Simulation summary

crystal; space group; case; method; remark; result
O vacancy near the monoclinic-HfO2(001)/amorphous-SiO2 interface; -; a-SiO2 side of interface 1, d = 0.6 Å; TASK; "one site in one model; one charge is only metastable; the same calculation in HSE06 missed its lab check"; transition level above valence band of monoclinic HfO2 (-1/-2) 5.88 eV
α-quartz SiO2(0001) with 9.7 geminal silanols per nm², after 6.3 exchanges per nm² of OH for F; -; one impact of a neutral 50 eV Ar atom, incident along the normal, on a line that passes 0.42 Å from F at the top and 1.70 Å from H 0.1 Å below the top, slab at 0 K; r²SCAN+rVV10 on r²SCAN geometries; "not checked against measurements; a longer run might end differently; one trajectory, not a mean"; lasting energy change (of the relaxed slab and whatever left it, at rest, over the untouched slab and the free projectile) 0.29 eV
amorphous InGaZnO4 of low density (4.75 g/cm³); -; "In atom (neighbours O at 2.11, 2.21, 2.23, 2.24 and 2.26 Å; nearest metal Zn at 2.96 Å; 1.99 Å from the defect) at an O vacancy holding one H (charge 0; as H on metal; the missing O was bonded to 3 In; nearest metals In at 1.8 Å, In at 2.0 Å, In at 2.2 Å, Zn at 3.1 Å and Zn at 3.3 Å)"; DFT (r2SCAN); "a learned potential made the glass; it may ionize in a larger cell; this form is never the stable one in HSE06"; "net s spin on the atom (in its PAW sphere) 0.051 electrons; net p spin on the atom (in its PAW sphere) 0.037 electrons; net d spin on the atom (in its PAW sphere) 0.011 electrons"
rhombohedral LAO; -; Sr-H pair (Sr_La–H_i), lowest formation energy configuration for each q; HSEsol; "rough, as the host's stress is far from linear; the supercell may bias an open shell's anisotropy; depends on the cell's size; not checked against measurements"; "lowest principal value of the elastic dipole (positive if it expands the crystal) (charge +1, Fermi level at the valence band top) -0.9 eV; middle principal value of the elastic dipole (positive if it expands the crystal) (charge +1, Fermi level at the valence band top) 4.6 eV; highest principal value of the elastic dipole (positive if it expands the crystal) (charge +1, Fermi level at the valence band top) 11.7 eV"
trigonal Cu2Al3; P-3m1; free-standing (10-10) nanofilm (thickness 2.91 nm), conduction along [1-210] at 300 K, 25 layers of atoms, each face ending in aluminum; PBEsol on rescaled r²SCAN geometries; not checked against measurements; "ballistic conductance per width (Fermi level shifted by -0.2 eV) 20.9 G₀/nm; ballistic conductance per width (Fermi level shifted by -0.1 eV) 21.0 G₀/nm; ballistic conductance per width (Fermi level shifted by +0.1 eV) 20.5 G₀/nm; ballistic conductance per width (Fermi level shifted by +0.2 eV) 20.5 G₀/nm"
adsorbate-free Co (0001) facet; -; C atom (bonded to 2 H and C, and to 2 Co of the surface) of intact adsorbed AlEt3, adsorbate coverage of 1.19 per nm²; RPBE ΔSCF on r²SCAN+rVV10 geometries; "its lab check passed, but had no case like this; partly dissociated, with a bond stretched by over 18%; at best metastable, as a reacted form is lower"; core-level C 1s binding energy (from the Fermi level, calibrated to one measured line) 284.19 eV
amorphous indium gallium zinc oxide with an atomic ratio of In:Ga:Zn = 2:3:1; -; "O atom (neighbours Ga at 1.76 Å (which has 3 O), In at 2.06 Å (6 O), Zn at 2.17 Å (5 O); 3.11 Å from the defect) at an O vacancy (charge +2; the missing O was bonded to 2 In and 2 Ga; nearest metals Ga at 2.4 Å, In at 2.5 Å, Ga at 2.6 Å, In at 2.9 Å and In at 3.6 Å), broadened by 1 eV, energy scale aligned to the experimental peak of ZnO"; r²SCAN with half a core hole; "such values missed their lab check; a learned potential made the glass"; "onset of the O K-edge absorption (where the cross-section reaches 0.25 Mb) 530.55 eV; centroid of the O K-edge absorption (over 528 to 548 eV) 538.79 eV; peak energy of the O K-edge absorption (1st of 4 peaks) 534.4 eV; peak energy of the O K-edge absorption (2nd of 4 peaks) 535.9 eV; peak energy of the O K-edge absorption (3rd of 4 peaks) 537.8 eV; peak energy of the O K-edge absorption (4th of 4 peaks) 545.2 eV"
amorphous gallium zinc oxide with an atomic Ga:Zn ratio of 1:1; -; "O atom (bonded to 2 Ga and 2 Zn; 3.65 Å from the defect) at interstitial H (charge -1; as a hydroxyl; nearest metals Zn at 2.4 Å, Ga at 2.5 Å, Ga at 2.6 Å, Zn at 2.7 Å and Ga at 3.0 Å)"; DFT (r2SCAN); "not checked against measurements; a learned potential made the glass; metals trap two of the electrons; includes a lasting rearrangement of the glass; without the cell's charged background, about 0.2 eV higher per unit of positive charge; with the core hole its sign may differ"; "initial-state O 1s binding-energy shift (relative to its element's mean in the defect-free film) -0.16 eV; initial-state O 1s binding-energy shift (relative to the same atom without the defect) -0.21 eV"